Calculated properties

According to r²SCAN+D3(BJ), TaSeS (space group Pm) has a formation energy of -1.1 eV/atom.